Computed values

Calculations on vacancy-compensated Nd-doped ZrO<sub>2</sub> (monoclinic, P21/c) with 6.25% Nd on cation sites and 1.56% vacancies on O sites (on a (001) polar-phase template at -2% epitaxial strain, in its own energetically favored orientation, one Zr<sub>30</sub>Nd<sub>2</sub>O<sub>63</sub> quasirandom configuration) with LDA (remark: not checked against measurements) yield an orientationally averaged static dielectric constant, clamped cell of 19.0, a clamped out-of-plane static dielectric constant with the long axis normal to the film and the 2-fold axis in-plane of 16.3, an orientationally averaged ε<sub>∞</sub> of 5.30, a minimum principal static dielectric constant (clamped, constant strain) of 16.2, an intermediate principal static dielectric constant at constant strain of 19.6 and a largest principal static ε<sub>r</sub> at constant strain of 21.2.
Calculations on monoclinic (P21/c) Hf0.5Zr0.5O2 with Sr on 6.25% of the cation sites and Nb on 12.5% of the cation sites (stress-free, one quasi-random Hf13Zr13Nb4Sr2O64 cell) with r2SCAN+rVV10 yield an orientationally averaged static dielectric constant, clamped cell of 20.5, a minimum principal static dielectric constant (clamped, constant strain) of 16.3, an intermediate principal static dielectric constant at constant strain of 21.9 and a largest principal static ε<sub>r</sub> at constant strain of 23.2.
With r2SCAN+rVV10 with PBEsol's Born charges and ε∞, we obtain for perovskite SrZrO<sub>3</sub> with 1 W substituting for Zr and 1 Sr vacancy per 8 formula units (stress-free P1 cell, most stable ordering found, pseudocubic frame with a ≤ b ≤ c, single-domain state at 0 K, strain held fixed) (remark: this method missed its lab check; the cell is polar, so this may be a frozen ferroelectric's response) an average static dielectric constant of 43.0, a zero-frequency relative permittivity along a of 49.9, a b-axis static k value of 43.5 and a static dielectric tensor component ε<sub>cc</sub> of 35.7.
With r2SCAN+rVV10, we obtain for scandium-doped ZrO<sub>2</sub> in the polar Pca2_1 phase, Sc on 12.5% of cation sites with compensating V_O on 3.12% of O sites ((001) film, -2% epitaxial strain, one Zr<sub>28</sub>Sc<sub>4</sub>O<sub>62</sub> SQS supercell) (remark: not checked against measurements; the polar phase is strongly distorted; linear only in small fields) an orientationally averaged static dielectric constant, clamped cell of 35.9, an out-of-plane static relative permittivity of the film, strain-clamped of 60.3, a static dielectric tensor component ε<sub>11</sub> at fixed strain, with 1 along the long axis a of 21.3, a static dielectric constant along b at fixed strain of 26.3 and a κ along the polar axis c (static, fixed strain) of 60.3.
With LDA, we obtain for monoclinic P21/c Hf<sub>0.5</sub>Zr<sub>0.5</sub>O<sub>2</sub> co-doped with Sc (12.5%) and Mo (6.25%) on the cation sublattice (stress-free, Hf<sub>13</sub>Zr<sub>13</sub>Sc<sub>4</sub>Mo<sub>2</sub>O<sub>64</sub> SQS supercell, one configuration) an orientationally averaged static dielectric constant, clamped cell of 19.9, a minimum principal static dielectric constant (clamped, constant strain) of 16.0, an intermediate principal static dielectric constant at constant strain of 20.7 and a largest principal static ε<sub>r</sub> at constant strain of 23.0.
With LDA, we obtain for Hf<sub>0.25</sub>Zr<sub>0.75</sub>O<sub>2</sub>:Ti (Pca2₁, Ti on 6.25% of cation sites) (stress-free, Zr<sub>23</sub>Hf<sub>7</sub>Ti<sub>2</sub>O<sub>64</sub> SQS supercell, one configuration) an orientationally averaged static dielectric constant, clamped cell of 25.6, a static dielectric tensor component ε<sub>11</sub> at fixed strain, with 1 along the long axis a of 22.2, a static dielectric constant along b at fixed strain of 28.4 and a κ along the polar axis c (static, fixed strain) of 26.2.
With HSE, we obtain for tetragonal (P42/nmc) HfO2 with Al on 6.25% of the cation sites and Mo on 3.12% of the cation sites (stress-free, one quasi-random Hf29Al2MoO64 cell) (remark: the same calculation in r2SCAN+rVV10 missed its lab check; the tetragonal cell is distorted, and is tetragonal only on average; functionals disagree widely) an orientationally averaged static dielectric constant, clamped cell of 23.4, a minimum principal static dielectric constant (clamped, constant strain) of 16.7, an intermediate principal static dielectric constant at constant strain of 24.7 and a largest principal static ε<sub>r</sub> at constant strain of 28.7.
Calculations on tetragonal (P42/nmc) HfO2 with Sc on 6.25% of the cation sites and H on 3.12% of the anion sites (stress-free, one quasi-random Hf30Sc2O62H2 cell) with HSE (remark: the same calculation in r2SCAN+rVV10 missed its lab check; the cell is held, and may deform if free) yield an orientationally averaged static dielectric constant, clamped cell of 53.6, a minimum principal static dielectric constant (clamped, constant strain) of 18.2, an intermediate principal static dielectric constant at constant strain of 60.8 and a largest principal static ε<sub>r</sub> at constant strain of 81.7.
Calculations on m-Hf<sub>0.5</sub>Zr<sub>0.5</sub>O<sub>2</sub> (space group P21/c) with substitutional La at 6.25% of cation sites and Cl at 3.12% of anion sites (stress-free, Hf<sub>15</sub>Zr<sub>15</sub>La<sub>2</sub>O<sub>62</sub>Cl<sub>2</sub> SQS supercell, one configuration) with GGA-PBEsol yield an orientationally averaged static dielectric constant, clamped cell of 20.6, a minimum principal static dielectric constant (clamped, constant strain) of 17.4, an intermediate principal static dielectric constant at constant strain of 21.6 and a largest principal static ε<sub>r</sub> at constant strain of 22.8.
With r²SCAN, we obtain for vacancy-compensated Ga-doped Hf<sub>0.25</sub>Zr<sub>0.75</sub>O<sub>2</sub> (monoclinic, P21/c) with 12.5% Ga on cation sites and 3.12% vacancies on O sites (stress-free, Zr<sub>21</sub>Hf<sub>7</sub>Ga<sub>4</sub>O<sub>62</sub> SQS supercell, one configuration) an orientationally averaged static dielectric constant, clamped cell of 18.7, a minimum principal static dielectric constant (clamped, constant strain) of 16.4, an intermediate principal static dielectric constant at constant strain of 19.0 and a largest principal static ε<sub>r</sub> at constant strain of 20.8.
With GGA-PBEsol, we obtain for Hf<sub>0.5</sub>Zr<sub>0.5</sub>O<sub>2</sub> (polar orthorhombic, No. 29) doped with Ca and W on 3.12% and 3.12% of the cation sites respectively (stress-free, Hf<sub>15</sub>Zr<sub>15</sub>CaWO<sub>64</sub> SQS supercell, one configuration) an orientationally averaged static dielectric constant, clamped cell of 25.0, a static dielectric tensor component ε<sub>11</sub> at fixed strain, with 1 along the long axis a of 22.0, a static dielectric constant along b at fixed strain of 27.4 and a κ along the polar axis c (static, fixed strain) of 25.7.
With LDA, we obtain for the 8-formula-unit BaZrO<sub>3</sub> perovskite supercell with 1 La substituted for Ba and 1 N for O (stress-free P1 cell, most stable ordering found, pseudocubic frame with a ≤ b ≤ c, single-domain state at 0 K, strain held fixed) (remark: the same calculation in r2SCAN+rVV10 missed its lab check; a very soft mode makes the permittivity uncertain along one axis; functionals disagree on whether it's polar; the cell is polar, so this may be a frozen ferroelectric's response) an average static dielectric constant of 60.5, a zero-frequency relative permittivity along a of 67.5, a b-axis static k value of 70.8 and a static dielectric tensor component ε<sub>cc</sub> of 43.4.